First-principles data

When Ca3Al2O6 in I4/mmm, #139 is calculated with r2SCAN meta-GGA, the temperature coefficient of the band gap at 300 K is -0.68 meV/K, the zero-point motion correction to the bandgap is -584 meV, the vibrational correction to the energy gap at 300 K including zero-point motion is -682 meV, the change in band gap from 0 to 300 K is -98 meV and the mean ε∞ is 3.40.
When Ge3Te2Se in C2/m is calculated with r²SCAN + spin-orbit coupling (remark: The undoped crystal's own electrons and holes change the coefficient by 10 μV/K or more up to 10¹⁸ per cm³ at 300 K, up to 10¹⁹ at 600 K and up to 10²⁰ at 900 K, and the second set's often at heavier doping and lower temperature too. Those values hang on the gap, and on giving electrons and holes the same relaxation time. r2SCAN usually makes a gap too narrow. HSE06 gives these bands a gap of 0.31 eV), the smallest eigenvalue of the σ/τ tensor at zero doping and 300 K is 0.36 ×10¹⁸ per Ω m s, the smallest eigenvalue of the σ/τ tensor at zero doping and 600 K is 2.9 ×10¹⁸ per Ω m s and the smallest eigenvalue of the σ/τ tensor at zero doping and 900 K is 8.7 ×10¹⁸ per Ω m s.
When CuAsF5 in C2/c, #15 is calculated with r²SCAN+rVV10 (remark: without LO-TO splitting), the highest Γ-point phonon frequency is 654 1/cm.
We ran r2SCAN meta-GGA on Ca2MgPd2 in Immm and found that its superconducting Tc (mu* = 0.10) is 0.00 K and its superconducting Tc (mu* = 0.16) is 0.00 K.
We ran r²SCAN + spin-orbit coupling on conduction electrons in InS in I4/mmm, #139 (remark: The undoped crystal's own electrons and holes change the coefficient by 10 μV/K or more up to 10¹⁹ per cm³ at 600 K and up to 10²⁰ at 900 K, and the second set's often at heavier doping and lower temperature too. Those values hang on the gap, and on giving electrons and holes the same relaxation time. r2SCAN usually makes a gap too narrow. HSE06 gives these bands a gap of 0.63 eV) and found that its Seebeck coefficient α for a doping density of 1e+18/cm³ at 600 K is -60 μV K⁻¹, its Seebeck coefficient α for a doping density of 1e+19/cm³ at 600 K is -296 μV K⁻¹, its Seebeck coefficient α for a doping density of 1e+20/cm³ at 600 K is -176 μV K⁻¹ and its Seebeck coefficient α for a doping density of 1e+21/cm³ at 600 K is -53 μV K⁻¹.
When Ba2Zn2O2TeSe in P3m1, #156 is calculated with r2SCAN meta-GGA (remark: signs depend on the cell's orientation), the piezoelectric coefficient d15 is -10.1 pC/N, the piezoelectric coefficient d22 is 2.5 pC/N, the piezoelectric coefficient d31 is -0.4 pC/N and the piezoelectric coefficient d33 is -1.3 pC/N.
We ran r2SCAN meta-GGA on Ag6SiO4(SO4) in I41/amd (at 300 K) and found that its median phonon mean free path for heat conduction is 11 nm, its κ-weighted median phonon speed is 1.8 km s⁻¹ and its κ-weighted median phonon relaxation time is 5.3 ps.
We ran r2SCAN meta-GGA on Er2Rh3Si in R-3m, #166 and found that its one-dimensional r.m.s. amplitude of vibration of erbium atoms at 298 K is 0.086 Å, its one-dimensional r.m.s. amplitude of vibration of rhodium atoms at 298 K is 0.078 Å and its one-dimensional r.m.s. amplitude of vibration of silicon atoms at 298 K is 0.080 Å.